Calculations on α-LiH2N (space group I-4) (shear strain of +1.5% between the [001] and [110] directions) with LDA yield an electron effective mass of 0.54 m0. With rev-vdW-DF2, we obtain for TiCl4 (space group P2/c) (-1.6% biaxial strain in the (001) plane) a calculated direct gap Eg,dir of 2.362 eV.